First-principles data

When O/Rh(111) at 0.25 ML coverage is calculated with GGA-PBEsol (remark: the added element's arrangement is assumed), the E_vac − E_F is 5.74 eV. We ran r2SCAN+rVV10//rev-vdW-DF2 on the (101) surface of TiSi2 in Fddd (axes: 4.8 × 8.3 × 8.5 Å) (remark: not checked against measurements) and found that its E_vac − E_F is 4.31 eV. Experiment gives TiSi2 (Fddd) a work function of 3.95 eV.